Calculated properties

With DFT (LDA), we obtain for a neutral Cd-on-Zn antisite in CdZnSeTe (space group R3m) (28-atom cell, from the pure elements) (remark: doubtful: it includes the strain energy of another functional's geometry) an E_f of -0.18 eV.
Calculations on neutral K on the Na site in NaKI2 (space group R-3m, no. 166) (28-atom cell, from the pure elements) with DFT-PBEsol yield an E_f of -0.35 eV.
Calculations on a neutral missing Al atom (next to 1 Al and 3 Te) in Al2TeSe (space group R3m, no. 160) (52-atom cell, from the pure elements) with r²SCAN+D4 (remark: doubtful: it includes the strain energy of another functional's geometry) yield an E_f of 2.32 eV.
Calculations on neutral Si on the Sn site (next to 2 Si and 2 Sn) in Sn3Si5 (space group P1, no. 1) (32-atom cell, Si-rich) with DFT-PBEsol yield an E_f of 0.08 eV.
Calculations on neutral P on the In site (next to 3 As and 1 P) in In6PAs5 (space group C222, no. 21) (24-atom cell, from the pure elements) with PBE+D3 (remark: doubtful: it includes the strain energy of another functional's geometry) yield an E_f of 1.66 eV.
With DFT-PBE, we obtain for a neutral missing Si atom in TaSiAs (space group P4/nmm, no. 129) (24-atom cell, from the pure elements) (remark: doubtful: it includes the strain energy of another functional's geometry) an E_f of 1.97 eV.
Calculations on a neutral missing O atom (site 4 of 4) in WMoCd2O8 (space group P2, no. 3) (24-atom cell, from the pure elements) with DFT-PBE yield an E_f of 4.02 eV.
Calculations on a neutral missing Te atom in Cd2TeSe (space group C222, no. 21) (under -3.6% of biaxial strain in the (110) plane ({100} on the underlying cubic axes), 32-atom cell, from the pure elements) with DFT-r2SCAN (remark: doubtful: it includes the strain energy of another functional's geometry) yield an E_f of 2.27 eV.
Calculations on neutral interstitial O in CuO (cupric oxide) (space group P42/mmc, no. 131) (32-atom cell, Cu-rich) with PET-MAD-S 1.6 (machine-learned potential) yield an E_f of 3.14 eV.
Calculations on neutral C on the S site in CaNa4CS (space group P-6m2, no. 187) (28-atom cell, from the pure elements) with DFT-PBEsol yield an E_f of 7.80 eV.
Calculations on a neutral missing Pb atom (8-fold site) in Pb2Ni3S2 (space group R-3m, no. 166) (28-atom cell, from the pure elements) with PET-OMat-S (machine-learned potential) yield an E_f of 1.25 eV.
With DFT-PBE, we obtain for a neutral missing As atom (site 3 of 7) in Al6GaAs7 (space group Cm, no. 8) (42-atom cell, from the pure elements) an E_f of 3.97 eV.
With DFT-PBE, we obtain for neutral interstitial O in MoN (molybdenum mononitride) (space group P63/mmc, no. 194) (32-atom cell, N-rich) an E_f of 2.70 eV.
Calculations on a neutral missing Ti atom in TiHfS2Se2 (space group P2/m, no. 10) (24-atom cell, from the pure elements) with PBE+D3(BJ) yield an E_f of 6.58 eV.
With RPBE, we obtain for neutral interstitial H in M'-yttrium tantalate (24-atom cell, from the pure elements) (remark: doubtful: it includes the strain energy of another functional's geometry) an E_f of 2.51 eV.
Calculations on a neutral missing N atom in θ-tantalum nitride (space group P-6m2, no. 187) (36-atom cell, N-rich) with PET-OMat-S (machine-learned potential) yield an E_f of 3.88 eV.
Calculations on a neutral missing P atom (site 2 of 4) in GaIn3P4 (space group P1, no. 1) (32-atom cell, from the pure elements) with r²SCAN+D4 (remark: doubtful: it includes the strain energy of another functional's geometry) yield an E_f of 2.87 eV.
With BLYP, we obtain for a neutral O vacancy (site 1 of 3) in MgZn2O3 (space group Imm2) (under +1% of biaxial strain in the (100) plane ({110} on the underlying cubic axes), 30-atom cell, from the pure elements) an E_f of 4.15 eV.
Calculations on a neutral missing Ta atom in NbTaN2 (space group P-6m2, no. 187) (32-atom cell, from the pure elements) with PET-OMAD-S (machine-learned potential) yield an E_f of 2.94 eV.
With DFT-PBEsol, we obtain for a neutral missing Si atom (site 5 of 5) in SnSi5Ge6 (space group Pm, no. 6) (24-atom cell, from the pure elements) (remark: doubtful: it includes the strain energy of another functional's geometry) an E_f of 2.30 eV.
Calculations on neutral Sn on the Ge site in Si4GeSn3 (space group Cm, no. 8) (32-atom cell, from the pure elements) with DFT-PBE yield an E_f of 0.10 eV.
Calculations on a neutral missing Cu atom (16-fold site) in Cu5Zr (space group F-43m, no. 216) (24-atom cell, Zr-rich) with DFT-PBEsol yield an E_f of 1.74 eV.
With DFT-PBE, we obtain for neutral Ni on the Fe site in NiCoFe (space group P3m1, no. 156) (27-atom cell, from the pure elements) an E_f of -0.28 eV.
Calculations on a neutral missing Se atom in Ga4TeSeS2 (space group P3m1, no. 156) (32-atom cell, from the pure elements) with PBE+D3(BJ) yield an E_f of 2.90 eV.